monoclinic (P21/c) Hf0.5Zr0.5O2 with La on 12.5% of the cation sites, Ti on 6.25% of the cation sites and compensating vacancies on 3.12% of the O sites, stress-free, one quasi-random Hf13Zr13La4Ti2O62 cell
functional: r2SCAN+rVV10
d_mean(La), bond length: 2.390 angstrom

monoclinic P21/c ZrO2 co-doped with La (6.25%) and Ta (6.25%) on the cation sublattice, clamped to the polar phase's (001) plane at +2% biaxial strain, in its own lowest orientation, one quasi-random Zr28La2Ta2O64 cell
functional: r2SCAN+rVV10
d_mean(La), bond length: 2.359 angstrom
d_mean(Ta), bond length: 2.033 angstrom